| Compound | Symmetry | Method | Result |
|---|---|---|---|
| Ga1 Pt2 Zn2 | P-3m1, no. 164 | DFT-r2SCAN | interband contribution to ε2 at 0.5 eV 53; interband contribution to ε2 at 0.75 eV 43; interband contribution to ε2 at 1 eV 26; interband contribution to ε2 at 1.25 eV 16; interband contribution to ε2 at 1.5 eV 11; interband contribution to ε2 at 2 eV 6.5 |
| C3 N2 Zr8 | C2/m, no. 12 | DFT-r2SCAN | interband contribution to ε2 at 3 eV 11; interband contribution to ε2 at 5 eV 7.5 |
| C1 In1 N1 Sc3 | P-3m1, no. 164 | DFT-r2SCAN | interband contribution to ε2 at 3 eV 8.6; interband contribution to ε2 at 5 eV 6.9 |
| Pt3 Sr1 | R-3m, no. 166 | DFT-r2SCAN | interband contribution to ε2 at 3 eV 10; interband contribution to ε2 at 5 eV 5.3 |
| Hf1 Ti1 W1 | Imma, no. 74 | DFT-r2SCAN | interband contribution to ε2 at 3 eV 20; interband contribution to ε2 at 5 eV 9.0 |
| S4 Ta1 Zr1 | P2/m, no. 10 | r2SCAN+rVV10 | interband contribution to ε2 at 0.5 eV 3.9; interband contribution to ε2 at 0.75 eV 2.8; interband contribution to ε2 at 1 eV 0.57; interband contribution to ε2 at 1.25 eV 0.15; interband contribution to ε2 at 1.5 eV 1.2; interband contribution to ε2 at 2 eV 7.6 |
| Cu1 Pt3 Sr2 | R-3m, no. 166 | DFT-r2SCAN | interband contribution to ε2 at 0.5 eV 26; interband contribution to ε2 at 0.75 eV 24; interband contribution to ε2 at 1 eV 31; interband contribution to ε2 at 1.25 eV 30; interband contribution to ε2 at 1.5 eV 23; interband contribution to ε2 at 2 eV 21 |
| Ga4 In1 Pt1 | P21/m, no. 11 | DFT-r2SCAN | interband contribution to ε2 at 3 eV 14; interband contribution to ε2 at 5 eV 5.6 |
| Ca1 In1 Pd6 | P-6m2, no. 187 | DFT-r2SCAN | interband contribution to ε2 at 0.5 eV 82; interband contribution to ε2 at 0.75 eV 41; interband contribution to ε2 at 1 eV 35; interband contribution to ε2 at 1.25 eV 25; interband contribution to ε2 at 1.5 eV 22; interband contribution to ε2 at 2 eV 19 |
| Ru2 Sc1 Sn1 | Fm-3m, no. 225 | DFT-r2SCAN | interband contribution to ε2 at 0.5 eV 61; interband contribution to ε2 at 0.75 eV 31; interband contribution to ε2 at 1 eV 19; interband contribution to ε2 at 1.25 eV 7.3; interband contribution to ε2 at 1.5 eV 8.9; interband contribution to ε2 at 2 eV 20 |
| O1 P2 Ti6 | C2/m, no. 12 | DFT-r2SCAN | interband contribution to ε2 at 3 eV 13; interband contribution to ε2 at 5 eV 8.6 |
| Cu6 Ga1 O8 | Fm-3m, no. 225 | DFT-r2SCAN | interband contribution to ε2 at 0.5 eV 12; interband contribution to ε2 at 0.75 eV 14; interband contribution to ε2 at 1 eV 9.4; interband contribution to ε2 at 1.25 eV 6.4; interband contribution to ε2 at 1.5 eV 5.4; interband contribution to ε2 at 2 eV 2.7 |
| Cu1 Pd3 Sc4 | P4/mmm, no. 123 | DFT-r2SCAN | interband contribution to ε2 at 3 eV 5.0; interband contribution to ε2 at 5 eV 13 |
| Ag1 Ba2 Ga3 Zn4 | P-4m2, no. 115 | DFT-r2SCAN | interband contribution to ε2 at 3 eV 12; interband contribution to ε2 at 5 eV 4.9 |
| As2 Ca3 In1 N1 | Immm, no. 71 | DFT-r2SCAN | interband contribution to ε2 at 0.5 eV 4.0; interband contribution to ε2 at 0.75 eV 3.6; interband contribution to ε2 at 1 eV 3.2; interband contribution to ε2 at 1.25 eV 3.4; interband contribution to ε2 at 1.5 eV 4.0; interband contribution to ε2 at 2 eV 3.5 |
| Pd5 Se1 Zn1 | P4/mmm, no. 123 | DFT-r2SCAN | interband contribution to ε2 at 3 eV 11; interband contribution to ε2 at 5 eV 5.0 |